At the HISS level, a Si dangling bond (backed by two C and one N) with added NH2 near the interface of nitrided SiO2 on 4H-SiC(11-20) (0.7 Å into the 4H-SiC from interface 1) (remark: one site in one model; shallow levels aren't counted; a lower structure may be missing; its depth differs with its charge) shows a stable charge state across the 4H-SiC band gap of 0.00 e.